DFT results

## trigonal GaInSTe (space group P-3m1, trigonal), (0001) in-plane biaxial strain of -1.5%, no out-of-plane cell relaxation
HSE06+D3(BJ) results
computed band gap: 0.40 eV

## tetragonal ordered GaAs0.8Sb0.2 (space group I-4m2, tetragonal)
rMGGAC results
computed band gap: 1.46 eV

## orthorhombic Cs5F2H4Na (space group Cmmm, orthorhombic)
HSE results
computed band gap: 3.61 eV

## tetragonal indium orthoniobate (space group I41/a, tetragonal)
r2SCAN+rVV10 results
computed band gap: 2.80 eV